DFT results

formula, space group, system, functional, energy relative to the unstrained cell [meV/atom], "mean in-plane stress, positive in tension [GPa]"
titanium vanadium silicide (TiVSi4), F222, "biaxial ε∥ = -2.4%, (100) plane", PET-OMat-S (machine-learned potential), 20.53, -10.64